Computed values

Sr2La4Bi3O2 [I4/mmm] by r²SCAN+rVV10 => EFG tensor eigenvalue Vzz for Sr -5.06 ×10²¹ V/m², η of the EFG at Sr 0.00, Sr quadrupolar coupling constant CQ (absolute value) 37.3 MHz, highest NQR transition frequency for Sr 6.22 MHz, EFG tensor eigenvalue Vzz for La -12.4 ×10²¹ V/m², η of the EFG at La 0.37
hcp Mg [P63/mmc] by r2SCAN meta-GGA => imaginary part of the interband dielectric function at 0.5 eV 9.0, imaginary part of the interband dielectric function at 0.75 eV 99, imaginary part of the interband dielectric function at 1 eV 125, imaginary part of the interband dielectric function at 1.25 eV 41, imaginary part of the interband dielectric function at 1.5 eV 20, imaginary part of the interband dielectric function at 2 eV 6.9
SrLaAgSe3 [P21/m] by r²SCAN+rVV10 => effective mass of electrons along the crystallographic b axis 0.34 m₀, effective mass of electrons along the crystallographic a axis 0.39 m₀, effective electron mass along c* 16 m₀
Y2IrPt3Ga4 [P-4m2] by r2SCAN meta-GGA => ΔEf -1.0 eV per atom
Mn2AlSi [Pmmm] by r2SCAN meta-GGA => absorption cross section per unit volume of a small sphere in water from 400 to 700 nm 13 μm²/μm³, absorption cross section per unit volume of a small sphere in water from 700 to 1350 nm 4.8 μm²/μm³
CdAlI4 [P-1] by r²SCAN+rVV10 => ΔEf -0.7 eV per atom
MnInO3 [P-1] by HSE06 hybrid DFT => calculated E_gap 3.1 eV
Li4ZnAl3 [P-4m2] by r2SCAN meta-GGA => nearest-neighbour spacing d(Li–Li) 2.66 Å, shortest Li–Zn bond length 2.66 Å, shortest Li–Al bond length 2.68 Å, nearest-neighbour spacing d(Al–Al) 2.73 Å